Simulation summary

r2SCAN+rVV10 gives an adsorbed N monomer on ML 1T-SnS2 (remark: this method missed its lab check on barriers; the search for paths was incomplete; the adatom is metastable, as it's lower once it enters or rearranges the surface; it may sink or react before it hops) a hopping diffusion barrier E_hop along the lowest-barrier direction of 1.107 eV.

r2SCAN+rVV10 gives AlN with dual cation substitution by In (4.17%) and Gd (4.17%) in the layered-hexagonal (h-BN-type) phase, layers held planar (zero stress, one Al44In2Gd2N48 special quasirandom structure (SQS)) an effective coordination number of Al of 4.5, an average length of bonds to Al of 1.951 angstrom, an effective coordination number of In of 4.9, an average length of bonds to In of 2.150 angstrom, an effective coordination number of Gd of 4.9 and an average length of bonds to Gd of 2.224 angstrom.

PBEsol ΔSCF on HSE06 geometries gives an Al atom (bonded to 4 O at 1.75 to 1.83 Å; 2.4 Å from the defect's centre; 2.3 Å into the amorphous Al2O3 from the interface) at an O vacancy with added 2 H (charge +2; 0.6 Å into the amorphous Al2O3 from the interface) in a stack of β-Ga2O3(-201) capped with amorphous Al2O3 (remark: atoms' shifts narrowly missed their lab check; one small model of the interface; the glass has partly ordered; atoms move off their sites; the frozen core made Al's shifts 12% off in test molecules) an Al 2p BE shift (reference: mean peak position inside the amorphous Al2O3, defect absent) of 1.23 eV, an initial-state part of ΔEB(Al 2p) w.r.t. the mean EB of interior sites in amorphous Al2O3 with the defect absent of 1.33 eV and a final-state contribution to the Al 2p core-level shift relative to the mean line inside defect-free amorphous Al2O3 of -0.10 eV.

PBEsol on r2SCAN+rVV10 geometries gives the TiN/o-ZrO2/TiN stack in short circuit ((001)-oriented Pca2_1 film, Ti-terminated (111) electrodes) (8 cation planes thick, rock-salt TiN strained to fit the film, abrupt single-domain model, polarization counted from cubic fluorite, with 1/2 O added for each outermost cation at its top interface, polarized toward the top interface) (remark: the same calculation in HSE06 missed its lab check) a φBn at the interface where P points from the electrode into the film of 0.77 eV, a Φn (P pointing toward the interface) of 0.31 eV, a Schottky barrier for holes ΦBp (P away from the contact) of 3.08 eV and a hole barrier height for polarization directed toward the interface of 3.54 eV.

HSE06 on r2SCAN geometries gives an O atom (bonded to 1 In, 2 Ga and 1 Zn; 2.68 Å from the defect) at interstitial H (charge -1; as H on metal; nearest metals Zn at 1.7 Å, Zn at 1.8 Å, In at 3.0 Å, Ga at 3.0 Å and In at 3.2 Å) in amorphous In-Ga-Zn oxide (In:Ga:Zn = 2:1:2) (remark: such values missed their lab check; a learned potential made the glass; usually not the lowest form at this charge) a NQCC C_Q for ¹⁷O of -2.25 MHz.

harmonic transition-state theory on optB88-vdW//rev-vdW-DF2 gives the reaction Cu(hfac)2* → Cu(hfac)* + hfac* on Al-terminated θ-CuAl2(001) precovered with 10.9 H per nm² (1.83 nm² cell, hfac: hexafluoroacetylacetonate) (remark: the same calculation in rev-vdW-DF2 missed its lab check on clean surfaces' barriers; the surface itself rearranges; the layer rearranges into a higher form than its reference, and a lower one may exist; it may split as it lands; the saddle has no imaginary mode on a rigid slab; may be too fast, as any rise to the separated fragments isn't counted) a log10 of the forward rate coefficient in s⁻¹ at 200 °C of 11.9, a log10 of the forward rate coefficient in s⁻¹ at 300 °C of 12.0 and a log10 of the forward rate coefficient in s⁻¹ at 400 °C of 12.1.

transition-state theory on RPBE//r2SCAN+rVV10 predicts that the reaction H2O(g) → OH* + H* (dissociative adsorption; OH goes to the Ga atom and H to the As atom) at the two atoms of one dimer (bare Ga and bare As) on clean (001) surface of GaAs in the c(4×4)α reconstruction (the block's central dimer, A_cell = 1.28 nm²) (remark: r2SCAN+rVV10 missed its lab check on barriers) has a log10 of the reaction rate per free site in s⁻¹ from the gas at 1 Torr and 400 °C of -5.5, a log10 of the reaction rate per free site in s⁻¹ from the gas at 1 Torr and 550 °C of -4.0 and a log10 of the reaction rate per free site in s⁻¹ from the gas at 1 Torr and 700 °C of -2.9.

transition-state theory on HSE06-D3(BJ)//r2SCAN+rVV10 with a CCSD(T) cluster correction gives the reaction N-H* + SiMe2(OMe)2 → N-SiMe2(OMe)* + MeOH (first ligand exchange) on β-Si3N4(0001) with 6.0 NH2 and 6.0 NH per nm² (1.50 nm² cell) (remark: r2SCAN+rVV10 missed its lab check on barriers; a higher saddle may lie on the way) a decadic logarithm of the unimolecular rate constant (s⁻¹) for reaction of the adsorbed complex at 100 °C of -5.7, a decadic logarithm of the unimolecular rate constant (s⁻¹) for reaction of the adsorbed complex at 200 °C of -2.2, a decadic logarithm of the unimolecular rate constant (s⁻¹) for reaction of the adsorbed complex at 300 °C of 0.0 and a decadic logarithm of the unimolecular rate constant (s⁻¹) for reaction of the adsorbed complex at 400 °C of 1.6.

transition-state theory on rev-vdW-DF2//r2SCAN+rVV10 gives the etch step (*C)2CF2 + H(g) → (*C)CHF2 + *C• (H• breaking the C-C back bond; once the site has reacted with 1 F2) on diamond(100)-(2×1):F, one F on each dimer atom (cell area 1.01 nm²) (remark: r2SCAN+rVV10 missed its lab check on barriers; semilocal DFT tends to lower or remove radicals' barriers) a log10 of the reaction rate per free site (s⁻¹) from the gas at 1 Torr and 25 °C of -18.1, a log10 of the reaction rate per free site (s⁻¹) from the gas at 1 Torr and 250 °C of -8.3 and a log10 of the reaction rate per free site (s⁻¹) from the gas at 1 Torr and 600 °C of -3.0.

CCSD(T)//ωB97X-D3(BJ) predicts that the gas-phase dissociative ionization e⁻ + Sn(nBu)Cl2 → Sn(nBu)Cl⁺ + Cl + 2 e⁻ (remark: not checked against measurements) has a thermodynamic threshold energy at 0 K of 10.52 eV.

HSE06 on r2SCAN geometries predicts that Li in an interstitial site at the C core of the sessile vacancy-type Frank partial in carborundum (SiC) (space group No. 186) (4H polytype, b = 1/4[0001], ξ along ⟨11-20⟩, faulted (0001) plane, lowest-energy core among those searched, 12.3 Å line length per defect) (remark: not checked against measurements) has a stable q (core site, EF − EV = Eg/2) of 0.00 e, an equilibrium charge state q in the bulk for EF = E_VBM + Eg/2 of 1 e, a +1/0 charge-state transition energy at the dislocation core, referenced to the bulk valence band edge of 1.20 eV and a 0/-1 charge-state transition energy at the dislocation core, referenced to the bulk valence band edge of 2.07 eV.

DD-PBE0 on HSE06 geometries predicts that C on O's site next to Mg on Zr's site in monoclinic ZrO2 (space group P21/c) (charge 0, spin 1, on the O site with 3 Zr at a mean 2.09 Å, about C1 symmetry, nucleus: O with 3 Zr at 2.15 to 2.21 Å and 1 Mg at 2.27 Å, 2.7 Å from the atom with the most spin) has a ¹⁷O Fermi contact term of -9.07 MHz, a ¹⁷O anisotropic HFCC A_aniso (A∥ = A_iso + 2A_aniso) of -2.28 MHz, an oxygen-17 quadrupole coupling constant (QCC) of 0.89 MHz and an integrated spin magnetization in the atom's Voronoi volume of 0.038 electrons.